Relaxed structures from a DFT study of interstitial H near the interface of HfO2 on Ga-terminated GaAs(001)

They can include metastable forms and reference structures, such as a clean host or a free molecule. Learned potentials proposed many of the starting structures, and made any amorphous part.

A periodic cell (As40Ga48H3Hf38O87, charge +1), relaxed in HSE06:
216
Lattice="11.3358 0 0 0 11.3358 0 0.2078 -0.655 27.7449" pbc="T T T"
Ga 8.298 0.379 0.22
Ga 5.584 8.334 0.209
Ga 3.491 10.938 0.155
Ga 5.925 2.708 0.426
Ga 11.051 3.076 0.35
Ga 2.48 5.544 0.435
Ga 0.338 8.139 0.544
Ga 8.683 5.596 0.765
As 7.222 9.783 1.534
As 1.514 10.007 1.583
As 4.377 1.304 1.677
As 9.883 1.442 1.74
As 4.251 6.867 1.692
As 1.346 4.06 1.891
As 7.152 4.17 1.938
As 10.125 7.035 2.035
H 1.779 9.195 2.877
Ga 11.354 0.016 3.084
Ga 5.842 11.182 3.065
Ga 2.916 2.668 3.166
Ga 5.711 5.597 3.236
Ga 8.591 8.53 3.188
Ga 8.564 2.754 3.31
Ga 0.108 5.53 3.392
Ga 3.197 8.087 3.469
As 1.488 1.288 4.582
As 7.159 1.264 4.617
As 4.313 4.126 4.603
As 7.169 7.042 4.585
As 4.401 9.847 4.597
As 10.044 9.896 4.588
As 9.978 4.139 4.731
As 1.528 6.937 4.774
Ga 2.899 -0.127 6.025
Ga 5.76 2.72 6.02
Ga 8.615 -0.08 6.054
Ga 0.102 2.702 6.061
Ga 2.969 5.508 6.135
Ga 8.543 5.6 6.061
Ga 5.785 8.418 6.058
Ga 0.084 8.458 6.061
As 4.34 1.302 7.408
As 9.993 7.012 7.432
As 7.19 9.837 7.448
As 10.022 1.317 7.491
As 1.511 4.104 7.473
As 7.156 4.15 7.476
As 4.374 6.994 7.484
As 1.509 9.824 7.499
Ga 0.076 5.56 8.821
Ga 0.083 -0.094 8.935
Ga 5.759 -0.086 8.854
Ga 2.972 2.718 8.857
Ga 8.605 2.74 8.906
Ga 5.77 5.584 8.927
Ga 2.933 8.39 8.917
Ga 8.578 8.41 8.862
As 1.577 1.333 10.275
As 7.169 1.304 10.293
As 4.338 4.145 10.299
As 10.027 4.19 10.296
As 1.496 6.909 10.256
As 7.189 7.029 10.318
As 4.372 9.843 10.291
As 9.938 9.82 10.292
Ga 0.213 2.805 11.647
Ga 11.353 8.32 11.587
Ga 2.975 -0.065 11.721
Ga 5.779 2.744 11.7
Ga 2.893 5.515 11.746
Ga 8.616 5.621 11.72
Ga 8.479 -0.165 11.785
Ga 5.777 8.46 11.752
As 10.093 1.349 12.891
As 1.508 9.7 12.87
As 4.343 6.994 13.047
As 7.184 4.223 13.119
As 4.388 1.383 13.172
As 9.971 7.023 13.177
As 1.519 4.121 13.268
As 7.062 9.802 13.347
Ga 11.163 10.884 14.069
Ga 8.611 2.637 14.254
Ga 2.797 8.294 14.395
Ga 5.586 5.493 14.486
Ga 0.279 5.851 14.518
Ga 6.015 0.335 14.681
Ga 3.272 2.997 14.652
Ga 8.698 8.504 14.707
O 7.601 1.268 14.907
O 9.813 9.958 14.951
O 1.658 6.98 15.085
O 4.298 4.4 15.308
H 3.377 9.282 15.439
O 0.555 -0.114 15.732
O 9.048 2.976 16.047
O 3.123 2.032 16.171
O 5.951 6.091 16.192
O 11.096 5.446 16.27
O 8.229 7.803 16.38
O 5.829 0.844 16.474
O 10.919 8.127 16.5
O 5.505 9.114 16.837
Hf 1.659 0.922 17.022
Hf 7.83 1.459 17.014
Hf 10.479 10.192 16.952
O 0.778 2.775 17.139
Hf 1.433 7.023 17.149
O 3.324 -0.213 17.17
O 8.763 -0.184 17.209
O 3.495 7.268 17.18
Hf 10.411 3.829 17.282
Hf 4.239 5.256 17.262
Hf 6.407 7.573 17.506
O 2.212 5.147 17.633
O 1.712 8.989 17.795
Hf 9.739 7.333 17.891
Hf 3.808 9.332 17.879
Hf 4.553 1.381 17.951
O 11.379 0.287 18.189
O 4.075 3.473 18.266
O 9.271 5.314 18.303
O 6.547 1.963 18.63
O 9.161 2.34 18.571
O 5.354 6.056 18.719
O 10.308 9.163 18.74
Hf 1.991 3.549 18.844
O 0.216 6.946 18.868
O 7.923 7.801 18.91
O 2.486 1.528 18.959
O 4.913 -0.175 19.18
O 11.261 3.846 19.193
O 5.036 8.446 19.364
Hf 0.883 8.964 19.662
Hf 10.594 1.144 19.843
O 2.543 7.315 20.059
O 2.72 10.063 20.057
Hf 9.62 4.7 20.186
Hf 7.657 2.119 20.29
O 8.836 0.455 20.43
Hf 4.518 6.747 20.53
O 2.274 4.577 20.584
O 0.229 10.745 20.674
O 7.71 4.11 20.833
Hf 4.872 9.98 20.799
Hf 7.92 8.046 20.851
O 0.795 1.87 21.056
O 9.73 2.75 21.085
O 9.259 6.532 21.1
Hf 2.288 0.415 21.152
O 5.022 4.748 21.304
O 6.444 6.79 21.349
O 6.771 9.686 21.314
O 11.146 5.088 21.539
Hf 1.446 6.387 21.482
O 0.458 8.177 21.519
O 9.251 9.392 21.622
O 3.479 2.167 21.739
O 6.744 1.157 21.801
O 4.38 8.334 21.958
O 4.144 -0.085 22.149
Hf 3.388 4.06 22.233
Hf 8.081 -0.377 22.257
Hf 11.266 3.132 22.439
Hf 6.674 4.958 22.409
O 3.217 6.21 22.436
Hf 11.071 9.848 22.62
O 1.619 10.737 22.775
Hf 10.029 6.312 23.079
O 9.907 0.183 23.157
O 1.632 3.89 23.234
O 7.973 6.249 23.327
Hf 4.701 1.451 23.395
O 9.909 4.247 23.541
O 0.675 6.428 23.525
O 6.345 3.044 23.575
O 10.1 8.317 23.727
Hf 4.143 7.641 23.843
O 0.331 1.98 24.026
O 5.574 5.627 24.056
O 7.694 10.267 24.087
O 3.895 3.403 24.206
O 4.34 9.764 24.448
O 2.984 1.094 24.536
O 6.034 7.994 24.537
O 2.288 8.295 24.536
Hf 2.407 10.375 24.713
O 5.906 0.7 24.837
O 11.489 10.222 24.788
Hf 10.544 0.709 25.123
Hf 1.911 2.918 25.078
O 3.34 6.128 25.23
O 9.132 2.163 25.302
Hf 7.122 2.355 25.318
O 9.598 6.287 25.283
Hf 7.383 6.522 25.265
Hf 6.191 9.846 25.26
Hf 1.392 6.569 25.4
O 7.752 4.396 25.527
Hf 9.843 4.254 25.556
O 0.606 4.575 25.591
Hf 9.867 8.796 25.614
Hf 4.741 4.695 25.676
O 7.955 8.354 26.119
O 0.507 1.792 26.458
O 11.387 7.901 26.538
O 9.567 10.674 26.473
O 5.722 3.067 26.64
O 3.086 3.882 26.661
O 5.85 6.246 26.697
O 2.459 10.56 26.664
O 7.305 0.943 27.216
O 5.146 9.291 27.169
H 8.223 5.954 27.517
O 1.77 6.333 27.529
O 10.025 3.757 27.574

A periodic cell (As40Ga48H3Hf38O87, net moment 1 μB), relaxed in HSE06:
216
Lattice="11.3358 0 0 0 11.3358 0 0.2078 -0.655 27.7449" pbc="T T T"
Ga 8.295 0.376 0.243
Ga 5.513 8.317 0.246
Ga 3.309 10.832 0.152
Ga 5.894 2.741 0.397
Ga 11.058 3.062 0.373
Ga 2.507 5.55 0.454
Ga 0.419 8.171 0.574
Ga 8.684 5.57 0.783
As 3.9 1.665 1.201
As 7.238 9.735 1.532
As 9.951 1.367 1.75
As 4.222 6.866 1.754
As 1.699 9.818 1.79
As 1.292 4.126 1.913
As 7.16 4.125 1.958
As 10.133 7.045 2.008
H 5.008 0.714 2.308
Ga 0.137 11.245 3.094
Ga 2.86 2.733 3.153
Ga 5.712 5.591 3.237
Ga 8.611 8.511 3.183
Ga 5.947 11.011 3.216
Ga 8.606 2.695 3.306
Ga 2.936 8.318 3.263
Ga 0.078 5.582 3.42
As 1.522 1.275 4.588
As 4.328 4.107 4.604
As 7.186 7.02 4.589
As 4.385 9.743 4.631
As 10.066 9.871 4.6
As 7.215 1.232 4.661
As 9.986 4.118 4.731
As 1.556 6.967 4.748
Ga 5.777 2.692 6.017
Ga 2.948 11.187 6.015
Ga 8.664 -0.101 6.086
Ga 0.124 2.687 6.056
Ga 2.973 5.522 6.099
Ga 8.552 5.575 6.061
Ga 0.1 8.422 6.06
Ga 5.78 8.367 6.071
As 4.359 1.286 7.421
As 10 6.99 7.441
As 7.201 9.808 7.446
As 10.06 1.306 7.515
As 1.531 4.104 7.459
As 7.163 4.13 7.484
As 4.38 6.956 7.507
As 1.524 9.814 7.493
Ga 2.982 2.712 8.848
Ga 0.088 5.542 8.817
Ga 0.114 -0.114 8.943
Ga 5.779 -0.108 8.851
Ga 8.619 2.723 8.907
Ga 5.777 5.555 8.938
Ga 2.94 8.378 8.91
Ga 8.585 8.392 8.863
As 1.595 1.325 10.282
As 7.181 1.288 10.299
As 4.345 4.124 10.313
As 10.038 4.177 10.302
As 1.504 6.896 10.258
As 7.196 7.012 10.325
As 4.383 9.828 10.294
As 9.949 9.805 10.295
Ga 0.222 2.791 11.649
Ga 11.36 8.304 11.588
Ga 2.99 -0.077 11.721
Ga 5.787 2.724 11.706
Ga 2.9 5.505 11.747
Ga 8.624 5.608 11.722
Ga 8.492 -0.18 11.785
Ga 5.785 8.445 11.754
As 10.101 1.339 12.897
As 1.515 9.691 12.87
As 7.187 4.213 13.125
As 4.346 6.985 13.054
As 4.395 1.369 13.184
As 9.975 7.012 13.184
As 1.525 4.11 13.272
As 7.068 9.791 13.352
Ga 11.171 10.873 14.071
Ga 8.615 2.627 14.256
Ga 2.798 8.287 14.397
Ga 5.589 5.485 14.492
Ga 0.284 5.838 14.519
Ga 6.02 0.32 14.691
Ga 3.277 2.989 14.655
Ga 8.703 8.496 14.712
O 7.602 1.261 14.915
O 9.816 9.952 14.956
O 1.656 6.975 15.089
O 4.302 4.392 15.318
H 3.375 9.273 15.446
O 0.562 -0.123 15.736
O 9.048 2.972 16.049
O 3.123 2.028 16.176
O 5.944 6.092 16.2
O 11.097 5.439 16.272
O 8.221 7.801 16.386
O 5.83 0.836 16.484
O 10.908 8.119 16.503
O 5.495 9.115 16.845
Hf 1.656 0.923 17.027
Hf 7.831 1.457 17.019
Hf 10.479 10.189 16.956
O 0.776 2.775 17.14
O 3.321 -0.215 17.183
O 8.762 -0.189 17.211
Hf 1.42 7.019 17.151
O 3.484 7.268 17.186
Hf 10.408 3.828 17.288
Hf 4.233 5.255 17.269
Hf 6.399 7.574 17.513
O 2.207 5.146 17.638
O 1.695 8.988 17.793
Hf 9.729 7.333 17.898
Hf 3.792 9.322 17.885
Hf 4.552 1.383 17.956
O 11.369 0.294 18.186
O 4.07 3.473 18.271
O 9.264 5.314 18.306
O 6.547 1.975 18.63
O 9.159 2.341 18.57
O 5.345 6.061 18.724
O 10.301 9.161 18.743
Hf 1.985 3.552 18.854
O 0.206 6.943 18.869
O 7.914 7.803 18.916
O 2.479 1.529 18.963
O 4.909 -0.152 19.201
O 11.258 3.852 19.194
O 5.021 8.452 19.367
Hf 0.877 8.963 19.671
Hf 10.583 1.142 19.847
O 2.712 10.066 20.049
O 2.531 7.326 20.067
Hf 9.618 4.705 20.193
Hf 7.648 2.128 20.297
O 8.82 0.461 20.431
Hf 4.509 6.749 20.542
O 2.276 4.588 20.584
O 0.211 10.746 20.661
O 7.708 4.119 20.835
Hf 4.864 9.985 20.805
Hf 7.914 8.047 20.859
Hf 2.285 0.428 21.139
O 0.788 1.878 21.051
O 9.724 2.753 21.087
O 9.255 6.534 21.104
O 5.027 4.753 21.308
O 6.764 9.692 21.299
O 6.436 6.8 21.353
O 11.145 5.089 21.54
Hf 1.441 6.39 21.497
O 0.442 8.179 21.521
O 9.236 9.398 21.629
O 3.481 2.174 21.724
O 6.725 1.161 21.798
O 4.379 8.338 21.962
O 4.123 -0.086 22.157
Hf 3.392 4.063 22.235
Hf 8.062 -0.371 22.266
Hf 11.261 3.133 22.45
Hf 6.676 4.967 22.425
O 3.221 6.212 22.432
Hf 11.047 9.857 22.623
O 1.589 10.759 22.751
Hf 10.027 6.319 23.092
O 9.882 0.191 23.162
O 1.634 3.888 23.23
O 7.971 6.273 23.337
Hf 4.696 1.457 23.395
O 9.91 4.252 23.545
O 0.674 6.429 23.526
O 6.361 3.064 23.551
O 10.091 8.322 23.735
Hf 4.153 7.641 23.851
O 0.332 1.98 24.027
O 5.562 5.647 24.048
O 7.633 10.281 24.077
O 3.904 3.407 24.199
O 2.983 1.102 24.523
O 2.288 8.294 24.494
O 4.35 9.773 24.45
O 6.031 8.005 24.577
Hf 2.409 10.372 24.669
O 5.897 0.734 24.843
O 11.47 10.223 24.764
Hf 10.549 0.713 25.141
Hf 1.915 2.921 25.087
O 3.338 6.149 25.228
O 9.137 2.167 25.303
Hf 7.131 2.379 25.296
O 9.623 6.295 25.292
Hf 7.395 6.542 25.289
Hf 6.171 9.86 25.299
Hf 1.391 6.58 25.411
O 7.776 4.414 25.495
Hf 9.855 4.258 25.569
O 0.614 4.581 25.583
Hf 9.899 8.801 25.634
Hf 4.739 4.719 25.682
O 7.982 8.366 26.121
O 0.509 1.804 26.459
O 9.558 10.684 26.471
O 5.763 3.121 26.602
O 11.42 7.92 26.56
O 2.363 10.507 26.588
O 3.093 3.891 26.655
O 5.852 6.25 26.694
O 7.282 0.93 27.239
O 5.071 9.275 27.202
H 8.213 5.905 27.513
O 1.784 6.321 27.513
O 10.021 3.732 27.575

A periodic cell (As40Ga48H3Hf38O87, charge -1), relaxed in HSE06:
216
Lattice="11.3358 0 0 0 11.3358 0 0.2078 -0.655 27.7449" pbc="T T T"
Ga 8.299 0.419 0.247
Ga 3.425 10.87 0.224
Ga 5.549 8.328 0.262
Ga 11.081 3.103 0.377
Ga 5.914 2.703 0.457
Ga 2.525 5.531 0.476
Ga 0.45 8.171 0.604
Ga 8.712 5.611 0.788
H 10.22 9.909 1.428
As 7.21 9.791 1.556
As 4.356 1.3 1.688
As 9.881 1.494 1.734
As 4.239 6.874 1.756
As 1.815 9.775 1.755
As 1.378 4.046 1.925
As 7.17 4.176 1.947
As 10.162 7.038 2.038
Ga 11.045 10.821 2.516
Ga 5.808 11.173 3.084
Ga 2.864 2.57 3.25
Ga 5.69 5.579 3.244
Ga 8.589 8.503 3.201
Ga 8.588 2.776 3.338
Ga 2.988 8.333 3.287
Ga 0.115 5.531 3.407
As 1.353 1.114 4.472
As 7.166 1.269 4.612
As 4.298 4.099 4.606
As 7.16 7.011 4.593
As 4.392 9.826 4.618
As 10.048 9.877 4.589
As 1.565 6.972 4.73
As 10.017 4.127 4.769
Ga 2.88 -0.072 5.959
Ga 8.64 -0.071 6.032
Ga 0.195 2.631 6.001
Ga 5.762 2.718 6.018
Ga 0.105 8.442 6.032
Ga 5.786 8.421 6.042
Ga 2.971 5.535 6.097
Ga 8.559 5.594 6.061
As 4.345 1.295 7.409
As 1.525 4.107 7.448
As 10.008 7.015 7.435
As 7.209 9.837 7.437
As 10.05 1.327 7.48
As 7.167 4.146 7.483
As 4.382 6.995 7.484
As 1.529 9.832 7.477
Ga 5.772 -0.087 8.835
Ga 2.986 2.731 8.834
Ga 0.091 5.551 8.801
Ga 0.097 -0.104 8.908
Ga 8.625 2.734 8.893
Ga 5.778 5.587 8.917
Ga 2.935 8.398 8.895
Ga 8.591 8.417 8.851
As 1.588 1.338 10.263
As 7.182 1.303 10.292
As 4.349 4.148 10.303
As 10.04 4.191 10.297
As 1.505 6.908 10.252
As 7.2 7.034 10.318
As 4.383 9.843 10.289
As 9.953 9.822 10.295
Ga 0.227 2.804 11.641
Ga 11.364 8.318 11.583
Ga 2.986 -0.059 11.706
Ga 5.792 2.747 11.694
Ga 2.904 5.52 11.741
Ga 8.629 5.625 11.714
Ga 5.787 8.463 11.748
Ga 8.493 -0.163 11.779
As 10.106 1.353 12.899
As 1.519 9.706 12.871
As 7.194 4.229 13.126
As 4.352 6.999 13.054
As 4.399 1.389 13.176
As 9.981 7.025 13.186
As 1.53 4.124 13.273
As 7.073 9.806 13.353
Ga 11.173 10.885 14.074
Ga 8.623 2.644 14.26
Ga 2.803 8.298 14.395
Ga 5.597 5.501 14.495
Ga 0.289 5.851 14.526
Ga 6.028 0.342 14.682
Ga 3.286 3.005 14.653
Ga 8.706 8.508 14.716
O 7.615 1.275 14.922
O 9.825 9.96 14.966
O 1.665 6.984 15.099
O 4.312 4.406 15.322
H 3.379 9.274 15.453
O 0.566 -0.11 15.741
O 9.055 2.986 16.058
O 3.132 2.042 16.176
O 5.96 6.1 16.207
O 11.099 5.452 16.281
O 8.238 7.811 16.397
O 5.838 0.854 16.481
O 10.93 8.133 16.514
O 5.515 9.119 16.853
Hf 1.667 0.936 17.028
Hf 7.841 1.465 17.026
Hf 10.492 10.197 16.963
O 0.784 2.785 17.145
O 3.329 -0.205 17.17
O 8.774 -0.18 17.218
Hf 1.443 7.032 17.161
O 3.506 7.274 17.198
Hf 10.417 3.837 17.299
Hf 4.248 5.262 17.275
Hf 6.412 7.578 17.529
O 2.221 5.152 17.642
O 1.722 8.996 17.811
Hf 9.748 7.34 17.905
Hf 3.818 9.345 17.896
Hf 4.561 1.383 17.958
O 11.388 0.297 18.196
O 4.088 3.478 18.274
O 9.278 5.322 18.322
O 6.558 1.963 18.646
O 9.173 2.344 18.576
O 5.363 6.056 18.734
O 10.318 9.168 18.753
Hf 2.002 3.559 18.862
O 0.225 6.952 18.874
O 7.933 7.804 18.928
O 2.497 1.537 18.957
O 4.918 -0.191 19.168
O 11.275 3.861 19.202
O 5.042 8.444 19.374
Hf 0.897 8.966 19.686
Hf 10.605 1.141 19.86
O 2.547 7.334 20.084
O 2.727 10.074 20.067
Hf 9.632 4.711 20.209
Hf 7.672 2.127 20.309
O 8.845 0.458 20.442
O 2.303 4.6 20.586
Hf 4.528 6.748 20.558
O 0.231 10.748 20.684
Hf 4.881 9.98 20.812
O 7.726 4.116 20.854
Hf 7.93 8.046 20.874
O 0.808 1.88 21.059
O 9.745 2.752 21.089
O 9.272 6.536 21.12
Hf 2.299 0.424 21.173
O 5.051 4.754 21.325
O 6.787 9.701 21.294
O 6.454 6.798 21.367
O 11.165 5.096 21.546
Hf 1.458 6.393 21.514
O 0.458 8.181 21.535
O 3.494 2.182 21.723
O 9.256 9.386 21.659
O 6.755 1.166 21.808
O 4.399 8.341 21.971
O 4.158 -0.068 22.142
Hf 3.412 4.067 22.247
Hf 8.086 -0.375 22.283
O 3.242 6.218 22.445
Hf 11.276 3.14 22.457
Hf 6.695 4.96 22.457
Hf 11.077 9.855 22.656
O 1.627 10.738 22.774
Hf 10.046 6.328 23.115
O 9.908 0.176 23.183
O 1.649 3.894 23.225
Hf 4.718 1.47 23.402
O 7.985 6.28 23.353
O 9.91 4.256 23.535
O 0.695 6.437 23.537
O 6.364 3.052 23.583
O 10.129 8.336 23.78
Hf 4.16 7.646 23.873
O 0.337 1.987 24.029
O 5.579 5.639 24.067
O 7.638 10.284 24.082
O 3.915 3.414 24.206
O 4.357 9.776 24.43
O 2.988 1.113 24.499
O 6.038 8.002 24.594
O 2.309 8.304 24.564
Hf 2.426 10.389 24.732
O 11.52 10.245 24.809
O 5.89 0.724 24.851
Hf 1.928 2.927 25.091
Hf 10.563 0.724 25.164
O 3.356 6.141 25.241
O 9.14 2.167 25.309
O 9.642 6.275 25.292
Hf 7.41 6.54 25.312
Hf 6.164 9.867 25.303
Hf 7.126 2.359 25.356
Hf 1.403 6.565 25.441
O 7.769 4.4 25.522
Hf 9.858 4.247 25.569
O 0.619 4.564 25.564
Hf 4.756 4.714 25.708
Hf 9.925 8.812 25.682
O 8.015 8.351 26.128
O 0.522 1.813 26.462
O 9.562 10.701 26.47
O 11.451 7.911 26.573
O 2.534 10.651 26.636
O 5.733 3.09 26.661
O 3.1 3.878 26.658
O 5.867 6.245 26.708
O 7.282 0.954 27.191
O 5.128 9.273 27.172
H 8.248 5.944 27.502
O 1.755 6.252 27.513
O 10.049 3.773 27.57
